Relaxed structures from a DFT study of interstitial Ni at the perfect 60° dislocation in Si (Fd-3m)

They can include metastable forms and reference structures, such as a clean host or a free molecule. Learned potentials proposed many of the starting structures, and made any amorphous part.

The defect in the dipole's cell (NiSi576, charge +2), relaxed in r2SCAN:
577
Lattice="18.2425 -18.9558 -1.0481 21.6862 18.9558 0.6063 0 0 15.3992" pbc="T T T"
Si 23.822 -0.406 -0.178
Si 25.961 0.435 -0.174
Si 17.628 -2.759 -0.064
Si 19.816 -16.201 0.005
Si 22.102 -15.403 0.019
Si 20.049 -6.722 0.048
Si 22.262 -5.927 0.05
Si 15.474 -3.594 0.001
Si 22.108 -3.56 -0.03
Si 24.321 -2.742 -0.005
Si 15.473 -15.435 0.056
Si 15.632 -13.083 0.129
Si 22.27 -13.034 0.069
Si 17.838 -12.252 0.083
Si 24.545 -12.271 0.111
Si 17.888 -9.891 0.103
Si 24.593 -9.877 0.109
Si 20.1 -9.087 0.079
Si 13.498 -6.831 0.14
Si 26.844 -6.653 0.126
Si 15.642 -5.948 0.08
Si 11.299 -3.17 0.138
Si 13.539 -9.149 0.168
Si 26.85 -9.078 0.17
Si 29.1 -5.77 0.191
Si 29.105 -3.321 0.155
Si 11.338 -9.881 0.337
Si 10.892 -0.922 0.327
Si 31.541 -2.647 0.353
Si 32.234 -0.34 0.442
Si 9.13 -6.135 0.475
Si 38.791 -0.426 0.509
Si 34.503 0.391 0.511
Si 6.914 -6.778 0.601
Si 9.146 -3.851 0.589
Si 34.941 2.727 0.719
Si 4.994 -2.742 0.754
Si 30.802 3.826 0.892
Si 33.02 6.769 0.868
Si 5.434 -0.407 0.966
Si 7.708 0.315 1.035
Si 1.14 0.411 0.969
Si 30.805 6.115 0.991
Si 8.398 2.623 1.131
Si 28.598 9.873 1.133
Si 29.069 0.913 1.179
Si 28.628 3.242 1.327
Si 10.841 3.291 1.341
Si 10.839 5.743 1.297
Si 26.419 6.843 1.301
Si 13.087 9.055 1.317
Si 26.393 9.158 1.297
Si 24.301 13.073 1.344
Si 17.675 5.911 1.434
Si 24.281 5.95 1.385
Si 13.093 6.631 1.361
Si 19.887 6.707 1.431
Si 19.835 9.072 1.4
Si 15.343 9.857 1.375
Si 22.046 9.878 1.373
Si 22.096 12.239 1.394
Si 15.39 12.251 1.373
Si 17.663 13.017 1.411
Si 24.461 15.424 1.419
Si 15.624 2.726 1.497
Si 22.308 2.756 1.539
Si 17.834 3.545 1.518
Si 24.456 3.603 1.466
Si 17.831 15.386 1.462
Si 20.116 16.186 1.472
Si 13.976 -0.451 1.672
Si 20.541 -0.411 1.731
Si 16.117 0.39 1.663
Si 22.717 0.415 1.73
Si 27.175 -0.341 1.763
Si 18.749 -15.401 1.94
Si 18.756 -3.565 1.878
Si 14.377 -2.8 1.919
Si 20.945 -2.76 1.871
Si 16.512 -16.24 1.964
Si 18.925 -13.04 1.999
Si 21.164 -12.239 1.994
Si 21.219 -9.87 2.004
Si 16.795 -9.096 2.032
Si 23.457 -9.082 2.023
Si 16.737 -6.742 2.007
Si 23.422 -6.701 1.986
Si 18.924 -5.927 1.964
Si 25.657 -5.884 2.026
Si 12.363 -3.901 2.044
Si 25.556 -3.496 1.952
Si 27.814 -2.63 2.027
Si 14.572 -12.261 2.06
Si 14.61 -9.924 2.091
Si 27.973 -9.925 2.113
Si 30.23 -6.63 2.141
Si 12.439 -6.182 2.116
Si 32.519 -5.889 2.247
Si 10.242 -9.151 2.299
Si 32.64 -3.503 2.287
Si 34.985 -2.767 2.347
Si 31.193 0.707 2.263
Si 10.233 -6.854 2.363
Si 35.496 -0.435 2.436
Si 5.866 -5.959 2.548
Si 8.129 -2.944 2.546
Si 37.763 0.377 2.451
Si 5.942 -3.634 2.651
Si 33.957 3.617 2.659
Si 10.846 -0.89 2.772
Ni 27.593 1.725 2.784
Si 31.759 2.929 2.761
Si 34.052 5.945 2.767
Si 2.187 -0.395 2.896
Si 4.474 0.407 2.933
Si 8.568 -0.662 2.957
Si 4.95 2.744 2.993
Si 29.732 6.847 2.962
Si 29.704 9.147 3.033
Si 7.296 3.466 3.058
Si 7.417 5.857 3.093
Si 27.538 6.16 3.226
Si 9.707 6.597 3.198
Si 11.963 9.895 3.224
Si 25.304 9.941 3.222
Si 12.149 2.626 3.322
Si 14.285 5.875 3.308
Si 16.52 6.688 3.346
Si 23.189 6.726 3.319
Si 16.481 9.068 3.31
Si 23.134 9.083 3.294
Si 18.719 9.856 3.325
Si 18.772 12.226 3.335
Si 25.344 12.267 3.258
Si 21.012 13.028 3.328
Si 25.557 2.794 3.385
Si 14.397 3.493 3.386
Si 27.617 3.876 3.381
Si 21.004 5.915 3.364
Si 21.191 15.39 3.388
Si 23.433 16.223 3.369
Si 12.692 0.31 3.501
Si 18.995 2.747 3.466
Si 21.182 3.556 3.451
Si 17.222 -0.422 3.63
Si 19.388 0.399 3.627
Si 23.908 -0.385 3.682
Si 15.484 -3.6 3.846
Si 22.112 -3.554 3.818
Si 17.635 -2.766 3.792
Si 24.332 -2.739 3.845
Si 26.1 0.378 3.763
Si 19.815 -16.197 3.856
Si 15.457 -15.435 3.894
Si 22.098 -15.396 3.867
Si 22.268 -13.03 3.918
Si 17.835 -12.254 3.93
Si 20.1 -9.086 3.927
Si 20.05 -6.719 3.894
Si 15.64 -5.956 3.936
Si 22.266 -5.924 3.897
Si 11.221 -2.99 3.85
Si 15.624 -13.08 3.967
Si 24.542 -12.268 3.958
Si 17.887 -9.891 3.951
Si 24.591 -9.877 3.957
Si 13.539 -9.185 4.047
Si 26.848 -9.081 4.018
Si 13.51 -6.874 4.045
Si 26.839 -6.657 3.973
Si 29.093 -5.778 4.041
Si 29.089 -3.334 4.007
Si 11.332 -9.911 4.193
Si 31.507 -2.651 4.196
Si 32.056 -0.314 4.211
Si 9.139 -6.089 4.314
Si 34.398 0.402 4.324
Si 6.924 -6.751 4.444
Si 9.138 -3.793 4.415
Si 38.802 -0.431 4.364
Si 5.018 -2.743 4.62
Si 34.915 2.728 4.555
Si 30.776 3.766 4.75
Si 33.003 6.735 4.726
Si 1.128 0.417 4.814
Si 5.534 -0.418 4.856
Si 30.787 6.067 4.855
Si 7.877 0.294 4.973
Si 8.431 2.629 4.992
Si 28.6 9.897 4.98
Si 26.41 6.883 5.14
Si 26.388 9.19 5.133
Si 10.856 3.299 5.2
Si 10.846 5.747 5.151
Si 24.297 5.925 5.234
Si 13.097 6.632 5.213
Si 13.088 9.056 5.169
Si 15.344 9.855 5.227
Si 22.046 9.878 5.225
Si 15.392 12.247 5.226
Si 22.097 12.24 5.246
Si 24.306 13.069 5.207
Si 15.612 2.724 5.344
Si 28.695 2.921 5.267
Si 24.48 3.562 5.321
Si 17.672 5.906 5.286
Si 19.885 6.704 5.285
Si 19.834 9.071 5.252
Si 17.665 13.012 5.262
Si 17.835 15.378 5.313
Si 24.475 15.424 5.282
Si 20.116 16.182 5.321
Si 22.315 2.751 5.386
Si 17.83 3.538 5.368
Si 13.843 -0.499 5.495
Si 16.012 0.377 5.499
Si 20.548 -0.416 5.563
Si 22.713 0.408 5.56
Si 18.758 -3.571 5.731
Si 20.945 -2.764 5.721
Si 27.239 -0.403 5.747
Si 16.498 -16.236 5.807
Si 18.741 -15.405 5.789
Si 18.919 -13.043 5.849
Si 21.16 -12.244 5.845
Si 23.413 -6.712 5.837
Si 18.931 -5.931 5.815
Si 12.288 -3.737 5.806
Si 25.536 -3.526 5.806
Si 14.377 -2.807 5.757
Si 14.585 -12.278 5.915
Si 21.213 -9.875 5.855
Si 16.799 -9.097 5.882
Si 23.452 -9.091 5.873
Si 16.745 -6.741 5.857
Si 12.386 -6.061 5.932
Si 25.648 -5.905 5.879
Si 27.797 -2.697 5.899
Si 14.626 -9.951 5.951
Si 27.973 -9.92 5.963
Si 30.23 -6.626 5.993
Si 10.237 -9.145 6.138
Si 32.517 -5.879 6.093
Si 32.641 -3.488 6.128
Si 10.22 -6.843 6.202
Si 34.984 -2.762 6.189
Si 35.457 -0.424 6.247
Si 31.359 0.643 6.224
Si 37.743 0.381 6.282
Si 5.883 -5.953 6.404
Si 8.19 -2.944 6.42
Si 29.078 0.84 6.408
Si 5.986 -3.624 6.514
Si 33.981 3.618 6.52
Si 31.791 2.931 6.625
Si 34.064 5.944 6.623
Si 2.166 -0.39 6.728
Si 4.435 0.419 6.744
Si 4.948 2.75 6.834
Si 29.704 6.843 6.805
Si 8.769 -0.719 6.914
Si 7.296 3.481 6.899
Si 7.416 5.867 6.938
Si 29.698 9.144 6.872
Si 27.503 6.15 7.041
Si 9.706 6.603 7.047
Si 27.581 3.862 7.097
Si 23.141 9.081 7.141
Si 11.963 9.898 7.075
Si 25.32 9.924 7.087
Si 25.36 12.259 7.116
Si 12.151 2.595 7.181
Si 14.394 3.483 7.239
Si 14.281 5.867 7.16
Si 21.013 5.913 7.215
Si 16.516 6.683 7.197
Si 23.2 6.723 7.162
Si 16.478 9.063 7.161
Si 18.716 9.854 7.175
Si 18.769 12.223 7.186
Si 21.007 13.026 7.178
Si 21.183 15.387 7.238
Si 23.419 16.227 7.212
Si 19.001 2.745 7.312
Si 25.567 2.766 7.261
Si 21.189 3.552 7.299
Si 17.219 -0.418 7.447
Si 12.754 0.283 7.423
Si 23.815 -0.416 7.528
Si 19.398 0.397 7.458
Si 25.957 0.416 7.545
Si 17.627 -2.761 7.635
Si 19.816 -16.201 7.705
Si 22.102 -15.403 7.718
Si 20.046 -6.725 7.748
Si 22.259 -5.932 7.749
Si 15.473 -3.596 7.7
Si 22.102 -3.566 7.669
Si 24.313 -2.751 7.693
Si 15.466 -15.437 7.755
Si 15.629 -13.085 7.828
Si 22.269 -13.034 7.769
Si 17.835 -12.254 7.782
Si 24.544 -12.273 7.811
Si 17.886 -9.893 7.802
Si 24.591 -9.879 7.809
Si 20.098 -9.09 7.779
Si 13.498 -6.832 7.84
Si 26.842 -6.657 7.827
Si 15.641 -5.949 7.78
Si 11.298 -3.172 7.837
Si 13.538 -9.151 7.867
Si 26.849 -9.081 7.87
Si 29.1 -5.78 7.9
Si 29.103 -3.335 7.868
Si 11.338 -9.882 8.037
Si 10.892 -0.924 8.026
Si 31.538 -2.646 8.055
Si 32.22 -0.333 8.148
Si 9.128 -6.138 8.175
Si 38.788 -0.425 8.21
Si 34.494 0.39 8.213
Si 6.913 -6.783 8.3
Si 9.145 -3.854 8.288
Si 34.932 2.727 8.418
Si 4.994 -2.741 8.454
Si 30.788 3.839 8.586
Si 33.02 6.768 8.57
Si 5.434 -0.406 8.666
Si 7.708 0.315 8.735
Si 1.137 0.412 8.67
Si 30.805 6.123 8.695
Si 8.398 2.623 8.831
Si 28.596 9.867 8.832
Si 29.041 0.906 8.856
Si 28.634 3.155 9.021
Si 10.841 3.291 9.041
Si 10.839 5.743 8.996
Si 26.439 6.809 9.017
Si 13.086 9.054 9.018
Si 26.398 9.131 8.998
Si 24.3 13.076 9.046
Si 17.675 5.909 9.133
Si 24.295 5.929 9.09
Si 13.093 6.63 9.061
Si 19.887 6.707 9.131
Si 19.835 9.071 9.1
Si 15.342 9.857 9.075
Si 22.046 9.875 9.071
Si 22.096 12.238 9.092
Si 15.39 12.251 9.074
Si 17.663 13.017 9.111
Si 24.461 15.427 9.119
Si 15.624 2.725 9.196
Si 22.312 2.741 9.243
Si 17.836 3.544 9.215
Si 24.465 3.576 9.173
Si 17.83 15.386 9.163
Si 20.115 16.187 9.172
Si 13.975 -0.453 9.372
Si 20.536 -0.416 9.431
Si 16.116 0.389 9.363
Si 22.715 0.398 9.442
Si 27.186 -0.305 9.484
Si 18.746 -15.402 9.639
Si 18.753 -3.569 9.578
Si 14.376 -2.803 9.618
Si 20.941 -2.764 9.571
Si 16.509 -16.24 9.662
Si 18.923 -13.041 9.698
Si 21.163 -12.24 9.693
Si 21.217 -9.871 9.704
Si 16.793 -9.099 9.731
Si 23.456 -9.084 9.723
Si 16.736 -6.744 9.707
Si 23.419 -6.704 9.686
Si 18.922 -5.93 9.664
Si 25.655 -5.89 9.727
Si 12.361 -3.904 9.743
Si 25.544 -3.505 9.652
Si 27.788 -2.62 9.718
Si 14.571 -12.264 9.76
Si 14.609 -9.926 9.79
Si 27.973 -9.926 9.814
Si 30.231 -6.634 9.847
Si 12.435 -6.186 9.816
Si 32.518 -5.888 9.948
Si 10.236 -9.16 9.998
Si 32.639 -3.501 9.988
Si 34.984 -2.766 10.047
Si 31.161 0.705 9.97
Si 10.229 -6.861 10.062
Si 35.487 -0.433 10.139
Si 5.866 -5.961 10.246
Si 8.129 -2.945 10.245
Si 37.757 0.377 10.152
Si 5.943 -3.635 10.35
Si 33.946 3.612 10.359
Si 10.846 -0.891 10.471
Si 31.744 2.931 10.455
Si 34.051 5.942 10.468
Si 2.187 -0.393 10.595
Si 4.475 0.408 10.632
Si 8.568 -0.663 10.656
Si 4.95 2.745 10.692
Si 29.713 6.829 10.667
Si 29.697 9.131 10.732
Si 7.296 3.467 10.758
Si 7.417 5.857 10.793
Si 27.546 6.051 10.931
Si 9.707 6.596 10.898
Si 11.963 9.892 10.927
Si 25.308 9.936 10.914
Si 12.148 2.626 11.021
Si 27.643 3.727 11.05
Si 14.284 5.874 11.007
Si 16.519 6.687 11.045
Si 23.19 6.725 11.012
Si 16.48 9.068 11.009
Si 23.136 9.081 10.99
Si 18.718 9.857 11.023
Si 18.772 12.226 11.033
Si 25.345 12.263 10.953
Si 21.012 13.029 11.025
Si 25.559 2.791 11.121
Si 14.397 3.492 11.084
Si 21.181 3.554 11.148
Si 21.005 5.914 11.061
Si 21.191 15.39 11.087
Si 23.433 16.225 11.069
Si 12.691 0.309 11.2
Si 18.995 2.745 11.164
Si 17.22 -0.423 11.33
Si 19.387 0.398 11.327
Si 23.928 -0.394 11.389
Si 26.096 0.486 11.405
Si 15.484 -3.6 11.546
Si 22.11 -3.556 11.518
Si 11.22 -2.991 11.55
Si 17.635 -2.766 11.492
Si 24.328 -2.743 11.545
Si 19.815 -16.197 11.555
Si 15.456 -15.436 11.593
Si 22.097 -15.395 11.567
Si 22.268 -13.029 11.618
Si 17.835 -12.254 11.63
Si 20.1 -9.087 11.627
Si 20.05 -6.72 11.594
Si 15.641 -5.955 11.635
Si 22.265 -5.924 11.597
Si 15.625 -13.08 11.667
Si 24.542 -12.268 11.658
Si 17.887 -9.892 11.651
Si 24.591 -9.876 11.657
Si 13.542 -9.182 11.746
Si 26.847 -9.08 11.718
Si 13.511 -6.871 11.744
Si 26.839 -6.656 11.675
Si 29.09 -5.772 11.739
Si 29.08 -3.322 11.697
Si 11.336 -9.905 11.892
Si 31.501 -2.648 11.894
Si 32.037 -0.309 11.918
Si 9.138 -6.091 12.012
Si 34.387 0.405 12.029
Si 6.924 -6.754 12.143
Si 9.138 -3.794 12.113
Si 38.803 -0.431 12.062
Si 5.018 -2.743 12.319
Si 34.914 2.729 12.254
Si 33.011 6.743 12.427
Si 1.128 0.418 12.513
Si 30.798 3.782 12.46
Si 5.535 -0.418 12.555
Si 30.798 6.079 12.556
Si 7.878 0.294 12.672
Si 8.431 2.629 12.692
Si 28.6 9.894 12.677
Si 26.418 6.868 12.814
Si 26.391 9.177 12.82
Si 10.856 3.299 12.9
Si 10.846 5.747 12.851
Si 24.293 5.943 12.935
Si 13.098 6.631 12.913
Si 13.089 9.053 12.869
Si 19.834 9.072 12.949
Si 15.344 9.854 12.926
Si 22.045 9.881 12.919
Si 15.393 12.247 12.926
Si 22.097 12.242 12.943
Si 24.307 13.069 12.901
Si 15.611 2.725 13.043
Si 28.711 2.983 13.005
Si 24.455 3.588 13.032
Si 17.671 5.906 12.984
Si 19.884 6.705 12.981
Si 17.666 13.012 12.961
Si 17.836 15.378 13.012
Si 24.476 15.424 12.979
Si 20.117 16.182 13.02
Si 22.304 2.751 13.088
Si 17.828 3.538 13.066
Si 13.843 -0.498 13.195
Si 16.012 0.377 13.198
Si 20.551 -0.414 13.261
Si 22.718 0.407 13.255
Si 18.76 -3.57 13.431
Si 20.947 -2.762 13.421
Si 27.244 -0.326 13.4
Si 16.499 -16.236 13.505
Si 18.742 -15.404 13.488
Si 18.921 -13.042 13.549
Si 21.161 -12.242 13.545
Si 23.417 -6.706 13.537
Si 18.932 -5.929 13.515
Si 12.288 -3.735 13.506
Si 25.544 -3.511 13.505
Si 14.378 -2.806 13.456
Si 14.59 -12.275 13.615
Si 21.215 -9.873 13.555
Si 16.8 -9.095 13.582
Si 23.455 -9.086 13.573
Si 16.746 -6.74 13.557
Si 12.388 -6.059 13.631
Si 25.653 -5.894 13.579
Si 27.794 -2.645 13.579
Si 14.628 -9.949 13.65
Si 27.974 -9.92 13.663
Si 30.23 -6.624 13.689
Si 10.239 -9.141 13.838
Si 32.518 -5.878 13.79
Si 32.64 -3.488 13.824
Si 10.221 -6.839 13.902
Si 34.985 -2.761 13.887
Si 35.459 -0.423 13.944
Si 31.347 0.651 13.939
Si 37.745 0.381 13.98
Si 5.883 -5.953 14.102
Si 8.19 -2.944 14.119
Si 29.066 0.903 14.128
Si 5.987 -3.624 14.213
Si 33.993 3.623 14.222
Si 31.809 2.93 14.328
Si 34.069 5.949 14.323
Si 2.167 -0.391 14.426
Si 4.436 0.419 14.442
Si 4.948 2.75 14.533
Si 29.706 6.849 14.505
Si 8.77 -0.719 14.613
Si 7.296 3.482 14.598
Si 7.416 5.867 14.637
Si 29.701 9.149 14.572
Si 27.496 6.183 14.738
Si 9.706 6.604 14.747
Si 27.566 3.903 14.803
Si 23.137 9.092 14.839
Si 11.964 9.899 14.773
Si 25.32 9.924 14.773
Si 25.361 12.259 14.809
Si 12.151 2.596 14.88
Si 14.394 3.483 14.939
Si 14.282 5.867 14.86
Si 21.009 5.917 14.91
Si 16.516 6.683 14.896
Si 23.192 6.74 14.858
Si 16.479 9.063 14.86
Si 18.717 9.854 14.874
Si 18.77 12.223 14.885
Si 21.008 13.025 14.877
Si 21.184 15.386 14.937
Si 23.42 16.226 14.911
Si 18.995 2.746 15.012
Si 25.56 2.788 14.961
Si 21.18 3.556 14.998
Si 17.221 -0.417 15.146
Si 12.755 0.284 15.123
Si 19.4 0.399 15.156
